Computed values

an extra Cu atom in fluorosilicate glass (SiOF) with 7% F (charge +1, Fermi level at mid-gap, mean over cells' lowest sites) was studied in HSE06 on r2SCAN geometries (remark: not checked against measurements; the glass is a bond-switching model), where its solution energy with a gas-phase Cu atom as reference equals -1.58 eV.
Within B2GP-PLYP-D3(BJ)//ωB97X-D3(BJ), the gas-phase dissociative electron attachment e⁻ + Ta(OMe) → Ta⁻ + OCH3 (remark: not checked against measurements; spin-contaminated; an atom's spin-orbit lowering may be too small) is found to have a thermodynamic energy threshold E_thr at 0 K of 4.57 eV.
Within HSE06, Ga on Si's site next to interstitial H in alpha-quartz SiO2 (P3221) (charge -1, spin 1/2, about C1 symmetry, nucleus: O with 1 Si at 1.57 Å and 1 Ga at 1.82 Å, 1.82 Å from the atom with the most spin) (remark: this charge is never the stable one) is found to have a ¹⁷O HFC principal value A_ii (lowest in magnitude) of -83.2 MHz, a ¹⁷O principal hyperfine coupling constant (middle by magnitude) of -83.8 MHz, a ¹⁷O HFC principal value A_ii (greatest in magnitude) of -114 MHz and a core correction A_1c to the ¹⁷O Fermi-contact hyperfine coupling of 6.71 MHz.
Within r2SCAN on HSE06 geometries, Mg on Si's site next to a vacancy of C in 4H-SiC (P63mc) (4H polytype, charge -1, spin 1/2, on the hexagonal site of C and the quasi-cubic site of Si, about Cs symmetry, nucleus: Si with 4 C at 1.88 to 1.89 Å, 3.01 Å from the atom with the most spin) (remark: the isotropic part lacks core polarization) is found to have a ²⁹Si Fermi contact term of -30.9 MHz and a ²⁹Si dipolar hyperfine coupling T (A∥ = a_iso + 2T) of -2.78 MHz.
Within r2SCAN+rVV10, a single Ru adatom on Cu(111) with a quarter monolayer of S (remark: this method missed its lab check on metal adatoms; functionals disagree on its spin; the added element's arrangement is assumed) is found to have an adsorption energy referenced to the isolated gas-phase atom (negative if bound) of -5.090 eV.
Within LC-ωPBE-D3(BJ)/SMD//B3LYP-D4, aqueous-phase Ta–O bond scission via O-attack of NH2OH on the Ta2O5 model cluster TaO(OH)2-OTaO(OH)2 (3 further explicit waters, etchant at 1 mol/L, a path on which the metal first binds the new group) (remark: this method missed its lab check; includes the metal's uptake of water; the metal may hold too few waters; forms with a further bridge, which can be much lower, were left out) is found to have a G_rel of the reactant complex (RC) at 25 °C, with the infinitely separated reactants set to zero of -59.7 kJ/mol, a G_rel of the Ta–O bond-forming, H-transfer transition state TS1 (25 °C, zero at separated reactants) of -45.3 kJ/mol, a Gibbs free energy at 25 °C of intermediate Int1 (after the metal binds a new ligand other than water, before bond cleavage) referenced to the infinitely separated reactants of -85.6 kJ/mol, a G_rel of the 2nd TS (H transfer, 25 °C, reference: reactants at infinite separation) of -64.6 kJ/mol, a Gibbs energy of the 2nd intermediate with respect to the infinitely separated reactants at 25 °C (bond retained, new group other than water coordinated to the metal) of -64.8 kJ/mol and a ΔG(separated reactants → Ta-O cleavage TS3) at 25 °C of -31.5 kJ/mol.
Within rev-vdW-DF2//r2SCAN+rVV10, the reaction OH(surface) + HBr(g) → Br(surface) + H2O(g) on wurtzite ZnO(0001) hydroxylated with 5.6 bridging OH per nm², after substitution of 3.7 OH per nm² by Br (1.08 nm² cell) (remark: not checked against measurements; the polar slab has an unscreened field) is found to have a mean ΔE_rxn from zero up to this coverage of -1.23 eV and a mean differential reaction energy over the coverage step from 1.9 per nm² to this coverage of -1.15 eV.
The reaction HfBr3* + F* → HfFBr3(g) at the added Hf atom (originally bonded to 6 F) on HfF4(100) with one added HfF4 unit (1.52 nm² cell) was studied in RPBE//r2SCAN+rVV10 (remark: not checked against measurements), where its E_des(etch product) equals -0.56 eV.
Within PBE0-D3(BJ)//ωB97X-D3(BJ), the gas-phase DEA channel Te(SH) + e⁻ → Te⁻ + SH (remark: not checked against measurements) is found to have a thermodynamic energy threshold E_thr at 0 K of 0.48 eV.
Within HSE06-D3(BJ)//r2SCAN+rVV10, the etch step (*N)3Si(NH2) + HF(g) → (*N)3SiF + NH3(g) (HF replacing NH2, with a neighbouring group of the surface as the proton's relay) on non-crystalline Si3N4 with surface concentrations [NH2] = 4.3 nm⁻² and [NH] = 4.3 nm⁻² (at the Si that starts bonded to N at 1.72, N at 1.75, N at 1.77 and N at 1.77 Å, whose 1.72 Å bond breaks, 1.16 nm² cell) (remark: its edge-sharing tetrahedra may be unusually reactive; one patch of a glass that a learned potential made; one site of one small amorphous model; the surface is metastable, as it has a lower form) is found to have a computed thin-slab E_gap incl. surface states after reaction and desorption of any volatile product of 4.50 eV, a highest occupied energy level of the slab relative to vacuum after the reaction step and removal of any gaseous product of -5.36 eV and a lowest unoccupied energy level of the slab relative to vacuum after the reaction step and removal of any gaseous product of -0.86 eV.
Within harmonic transition-state theory on rev-vdW-DF2, Ti(CH3)Cl3(ads) → Ti(CH2)Cl3(ads) + H(ads) on Al-terminated γ-TiAl(110) (remark: this method missed its lab check on barriers) is found to have a log10 k_f(200 °C) in s⁻¹ of -0.4, a log10 k_f(300 °C) in s⁻¹ of 2.0, a log10 k_f(400 °C) in s⁻¹ of 3.6, a log₁₀(k_−1/s⁻¹), reverse step, per site with θ = 1 for each reacting adsorbate, T = 300 °C of 1.2 and a log10 of the fraction of gas-phase collisions with the surface that lead to reaction at 300 °C of 0.0.
Within LAK + Boltzmann transport with a constant relaxation time, Cd2Lu (P6/mmm, #191) (r2SCAN structure) (remark: the same calculation in r2SCAN missed its lab check on Hall coefficients for a constant mean free path; the lattice has imaginary phonons at 295 K in one or more functionals; the mean Hall coefficient's sign depends on the scattering that is assumed) is found to have an ordinary R_H at 295 K (H ∥ a, low-field limit, negative if electron-like) of -0.958 ×10⁻¹⁰ m³/C, a low-field ordinary R_H (295 K, H ∥ c) of 2.42 ×10⁻¹⁰ m³/C and an orientationally averaged weak-field ordinary Hall coefficient at 295 K of 0.168 ×10⁻¹⁰ m³/C.
Within r²SCAN, LiO3Ta (R3c, #161) (LiNbO3-type structure, in uniaxial strain normal to (0001), lateral lattice held) (remark: past the first instability in r2SCAN) is found to have a length of the most stretched Ta–O bond at 12% tensile strain of 2.240 Å, a length of the most stretched Ta–O bond at 15% tensile strain of 2.299 Å, a length of the most stretched Ta–O bond at 16.8% tensile strain of 2.340 Å, a length of the most stretched Ta–O bond at 17.5% tensile strain of 2.358 Å, a length of the most stretched Ta–O bond at 18% tensile strain of 2.370 Å and a length of the most stretched Ta–O bond at 18.4% tensile strain of 2.388 Å.
Within r²SCAN, t-phase ZrO2 (P42/nmc) with 6.25% Lu (cation-site basis) and 1.56% compensating O vacancies (O-site basis) (stress-free, one quasi-random Zr30Lu2O63 cell) (remark: the same calculation in r2SCAN+rVV10 missed its lab check) is found to have a mean static dielectric constant at fixed strain of 46.5, a smallest principal static relative permittivity, strain-clamped of 20.2, an intermediate principal value of the clamped static dielectric tensor of 58.0 and a largest principal static dielectric constant at fixed strain of 61.2.
the gas-phase reaction RhHI2 → RhI + HI was studied in r2SCAN-D4//PBE0-D3(BJ) (remark: not checked against measurements; the saddle lies below the separated products; a ground state's spin is unsure; the program warned about an electronic state; the products need a change of spin), where its one-step enthalpy of the transition state relative to the reactants at 298 K equals 138.7 kJ/mol.
Within LC-ωPBE-D3(BJ)/SMD//B3LYP-D4 with no outer waters, the aqueous conversion of [Ba(H2PO4)(H2O)8]⁺ (tricapped trigonal prismatic, singlet, ligand bound by 1 phosphoryl O, protonated at phosphoryl O ×2) to [Ba(H2PO4)(H2O)8]⁺ (tricapped trigonal prismatic, singlet, ligand bound by 1 phosphoryl OH, protonated at coordinated phosphoryl O and phosphoryl O) (ligand, in any protonation state: phosphate) (remark: not checked against measurements) is found to have a standard ΔG at 25 °C of -3.9 kJ/mol.
Within ωB97M-V//r2SCAN+rVV10, the reaction Al* + 3 F* + 3 H(Me2amd)(g) → Al(Me2amd)3(g) + 3 HF(g) (Me2amd = N,N'-dimethylacetamidinate) at the added Al atom (originally bonded to 5 F) on α-AlF3 (01-12) surface with one additional AlF3 unit on it (1.92 nm² cell) (remark: r2SCAN+rVV10 missed its lab check on which materials etch) is found to have an overall reaction energy per removed atom of 4.26 eV.
Within RPBE//rev-vdW-DF2, the surface reaction CHOH_ads → CH_ads + OH_ads over Co(0001) (remark: not checked against measurements) is found to have a reaction energy with each species adsorbed separately of -0.82 eV.
Within HSE06 + Boltzmann transport with a constant mean free path, CsHg2 (Imma) (r2SCAN structure, axes a < b < c) (remark: the same calculation in r2SCAN missed its lab check; a component's sign depends on the scattering that is assumed) is found to have an ordinary R_H at 295 K (H ∥ a, low-field limit, negative if electron-like) of -2.95 ×10⁻¹⁰ m³/C, a low-field Hall coefficient R_0 for H ∥ b at T = 295 K of -2.50 ×10⁻¹⁰ m³/C, a low-field ordinary R_H (295 K, H ∥ c) of 3.73 ×10⁻¹⁰ m³/C and an orientationally averaged weak-field ordinary Hall coefficient at 295 K of -0.572 ×10⁻¹⁰ m³/C.
Within PBE0-D3(BJ)//ωB97X-D3(BJ), the gas-phase ion-pair dissociation e⁻ + AsF2 → AsF⁺ + F⁻ + e⁻ (remark: not checked against measurements) is found to have a thermodynamic energy threshold E_thr at 0 K of 10.66 eV.
An H atom (nearest O at 0.988 and 2.83 Å; its O has Ga at 1.93 Å (which has 4 O), Ga at 1.94 Å (4 O)) at an O vacancy holding two H (charge +1; as one H on metal and a hydroxyl; the missing O was bonded to 3 Ga; nearest metals Ga at 1.9 Å, Ga at 1.9 Å, Ga at 2.5 Å, Ga at 3.3 Å and Ga at 3.5 Å) in amorphous Ga2O3 was studied in HSE06 on r2SCAN geometries (remark: a learned potential made the glass; this form is never the stable one in HSE06), where its s-like net spin within the atom's PAW radius equals -0.001 electrons.
polar orthorhombic (Pca21) HfO2 ((001) film at +2% biaxial strain, single domain, axis 1 the long one and 3 along the polarization as counted from fluorite) was studied in LDA (remark: not checked against measurements), where its piezoelectric tensor element e33 equals -2.03 C m⁻², its piezoelectric tensor element e31 equals -2.21 C m⁻², its piezoelectric tensor element e32 equals -1.58 C m⁻², its piezoelectric tensor element e15 equals -0.43 C m⁻² and its piezoelectric tensor element e24 equals 0.55 C m⁻².
A defect pair of a substitutional phosphorus impurity at the silicon site and a zirconium vacancy defect in O4SiZr (I41/amd, #141) (charge -3, C2v symmetry) was studied in RPBE at r2SCAN's lattice, where its average distance between the defect P atom and 2 neighboring O atoms equals 1.509 Å.
gaseous GeCl2(thf) (thf: tetrahydrofuran) was studied in PBE0-D3(BJ), where its magnitude of the dipole moment equals 5.56 D, its highest occupied molecular orbital eigenvalue, ε_HOMO equals -7.19 eV, its computed energy difference between the LUMO and the HOMO equals 6.30 eV, its zero point energy equals 319.4 kJ/mol, its molar entropy under standard conditions of pressure, 298 K equals 427 J/(mol K) and its strongest infrared absorption peak, harmonic wavenumber equals 336 cm-1.